First-principles data

CrSbS4 in #12 by r²SCAN+rVV10 => hole density-of-states effective mass 2.8 m₀, effective density of states in the valence band at 300 K 1.2e+20 per cm³, valence-band separation Ev1 − Ev2 within the VBM spin channel 0.10 eV
InGeF5 in #12 by r²SCAN+rVV10 => hole density-of-states effective mass 4.3 m₀, effective density of states in the valence band at 300 K 2.2e+20 per cm³, valence-band separation Ev1 − Ev2 2.38 eV
CuS3I in #1 by r²SCAN+rVV10 => hole density-of-states effective mass 3.6 m₀, effective density of states in the valence band at 300 K 1.7e+20 per cm³, valence-band separation Ev1 − Ev2 0.18 eV
C8H6N3NaO2 in #15 by r²SCAN+rVV10 => hole density-of-states effective mass 6.9 m₀, effective density of states in the valence band at 300 K 4.5e+20 per cm³, valence-band separation Ev1 − Ev2 0.00 eV
PbSnIBr3 in #63 by r²SCAN+rVV10 => hole density-of-states effective mass 3.0 m₀, effective density of states in the valence band at 300 K 1.3e+20 per cm³, valence-band separation Ev1 − Ev2 0.06 eV
Bi2RhS4Cl in #12 by r²SCAN+rVV10 => hole density-of-states effective mass 0.89 m₀, effective density of states in the valence band at 300 K 2.1e+19 per cm³, valence-band separation Ev1 − Ev2 0.65 eV
Bi2FeO(SeO3)2Cl3 in P21/m by r²SCAN+U+rVV10 => hole density-of-states effective mass 3.9 m₀, effective density of states in the valence band at 300 K 1.9e+20 per cm³, valence-band separation Ev1 − Ev2 within the VBM spin channel 0.02 eV
HoSCl in #59 by r²SCAN+rVV10 => hole density-of-states effective mass 2.0 m₀, effective density of states in the valence band at 300 K 6.9e+19 per cm³, valence-band separation Ev1 − Ev2 0.02 eV
CH8BeF4LiNO in #14 by r²SCAN+rVV10 => hole density-of-states effective mass 20 m₀, effective density of states in the valence band at 300 K 2.3e+21 per cm³, valence-band separation Ev1 − Ev2 0.00 eV
lithium manganese bromide LiMnBr4 in #2 by r²SCAN+U+rVV10 => hole density-of-states effective mass 3.5 m₀, effective density of states in the valence band at 300 K 1.6e+20 per cm³, valence-band separation Ev1 − Ev2 within the VBM spin channel 0.00 eV
OsOBrCl in #44 by r²SCAN+rVV10 => hole density-of-states effective mass 5.1 m₀, effective density of states in the valence band at 300 K 2.9e+20 per cm³, valence-band separation Ev1 − Ev2 within the VBM spin channel 0.00 eV
AuAsTe2 in P2 by r²SCAN+rVV10 => hole density-of-states effective mass 0.44 m₀, effective density of states in the valence band at 300 K 7.2e+18 per cm³, valence-band separation Ev1 − Ev2 0.71 eV
C4H16In2N2Sb2Se7 in #15 by r²SCAN+rVV10 => hole density-of-states effective mass 5.0 m₀, effective density of states in the valence band at 300 K 2.8e+20 per cm³, valence-band separation Ev1 − Ev2 0.00 eV
Ca(O2)Cl2 in #12 by r²SCAN+rVV10 => hole density-of-states effective mass 21 m₀, effective density of states in the valence band at 300 K 2.4e+21 per cm³, valence-band separation Ev1 − Ev2 within the VBM spin channel 0.00 eV
Nb(S2)(P2S6) in #64 by r²SCAN+rVV10 => hole density-of-states effective mass 12 m₀, effective density of states in the valence band at 300 K 1e+21 per cm³, valence-band separation Ev1 − Ev2 0.00 eV
AgHI2 in Pccm by r²SCAN+rVV10 => hole density-of-states effective mass 1.1 m₀, effective density of states in the valence band at 300 K 3.1e+19 per cm³, valence-band separation Ev1 − Ev2 0.00 eV
AuO in P21/c by r²SCAN+rVV10 => hole density-of-states effective mass 1.0 m₀, effective density of states in the valence band at 300 K 2.6e+19 per cm³, valence-band separation Ev1 − Ev2 0.50 eV
Er(NO3)3 in #14 by r²SCAN+rVV10 => hole density-of-states effective mass 9.3 m₀, effective density of states in the valence band at 300 K 7.1e+20 per cm³, valence-band separation Ev1 − Ev2 0.00 eV
SnPO3F in #14 by r²SCAN+rVV10 => hole density-of-states effective mass 1.7 m₀, effective density of states in the valence band at 300 K 5.6e+19 per cm³, valence-band separation Ev1 − Ev2 0.22 eV
Ca(OH)I·4H2O in #2 by r²SCAN+rVV10 => hole density-of-states effective mass 6.1 m₀, effective density of states in the valence band at 300 K 3.8e+20 per cm³, valence-band separation Ev1 − Ev2 0.58 eV
AgGeO3 in #51 by r²SCAN+rVV10 => hole density-of-states effective mass 12 m₀, effective density of states in the valence band at 300 K 1.1e+21 per cm³, valence-band separation Ev1 − Ev2 within the VBM spin channel 0.00 eV
C8H6AgN3 in #14 by r²SCAN+rVV10 => hole density-of-states effective mass 2.1 m₀, effective density of states in the valence band at 300 K 7.7e+19 per cm³, valence-band separation Ev1 − Ev2 0.00 eV
C3H5N2NaO4S in #14 by r²SCAN+rVV10 => hole density-of-states effective mass 18 m₀, effective density of states in the valence band at 300 K 1.9e+21 per cm³, valence-band separation Ev1 − Ev2 0.00 eV
BaIn(BF4)F2 in #1 by r²SCAN => hole density-of-states effective mass 6.9 m₀, effective density of states in the valence band at 300 K 4.5e+20 per cm³, valence-band separation Ev1 − Ev2 2.99 eV